Crystal; Case; Functional; Remark; ¹⁷O QCC (C_Q) [MHz]; Quadrupolar asymmetry parameter η_Q
amorphous InGaZnO4 of low density (5.24 g/cm³); "O atom (bonded to 2 In, 1 Ga and 1 Zn; 3.63 Å from the defect) at interstitial H (charge -1; as H on metal; nearest metals In at 1.8 Å, In at 2.8 Å, Ga at 3.0 Å, Zn at 3.2 Å and In at 3.3 Å)"; DFT (r2SCAN); "such values missed their lab check; a learned potential made the glass; usually not the lowest form at this charge; includes a lasting rearrangement of the glass"; -1.73; 0.73